r2SCAN+SOC run on KIrS2 (R3m) (remark: doubtful: it includes the strain energy of another functional's geometry) finished: ΔHf = -0.89 eV/atom
HSE06+D3(BJ) run on TaSn3SSe7 (Pm) (remark: doubtful: it includes the strain energy of another functional's geometry) finished: ΔHf = -0.54 eV/atom
HSE run on Ti6TaMoCu4 (I4/mmm) finished: ΔHf = 0.05 eV/atom
r2SCAN+D4+SOC run on BaCuSF (P4/nmm) (remark: doubtful: it includes the strain energy of another functional's geometry) finished: ΔHf = -2.32 eV/atom
HSE run on HfTi2Ge2 (P4/mbm) (remark: doubtful: it includes the strain energy of another functional's geometry) finished: ΔHf = -0.70 eV/atom
PET-OMAD-S (machine-learned potential) run on MgCdHg3Te5 (Imm2) finished: ΔHf = -0.31 eV/atom
MACE-MPA-0 (machine-learned potential) run on Sn2TiSe6 (P-31m) (remark: doubtful: it includes the strain energy of another functional's geometry) finished: ΔHf = -0.55 eV/atom
r²SCAN run on SiGeBi2Te6 (P31m) (remark: doubtful: it includes the strain energy of another functional's geometry) finished: ΔHf = -0.21 eV/atom
HSE run on VNbO4 (Cmm2) (remark: doubtful: it includes the strain energy of another functional's geometry) finished: ΔHf = -2.69 eV/atom
GGA-PBEsol run on ScAuGa (Pnma) finished: ΔHf = -0.79 eV/atom
HSE run on Ag3Sn4 (C2/m) (remark: doubtful: it includes the strain energy of another functional's geometry) finished: ΔHf = 0.08 eV/atom
HSE run on TaNb12Sb3 (Pmmm) finished: ΔHf = -0.35 eV/atom
SCAN+rVV10 run on Sr3Ca4 (I4/mmm) (remark: doubtful: it includes the strain energy of another functional's geometry) finished: ΔHf = 0.03 eV/atom
SevenNet-l3i5 (machine-learned potential) run on W5Ag (Cmmm) finished: ΔHf = 0.40 eV/atom
rev-vdW-DF2 run on TaPtSe3Te (Cm), 2D form, 1 layer (remark: doubtful: it includes the strain energy of another functional's geometry) finished: ΔHf = -0.35 eV/atom
GGA-PBEsol run on RbMn5S8 (C2/m) finished: ΔHf = -0.74 eV/atom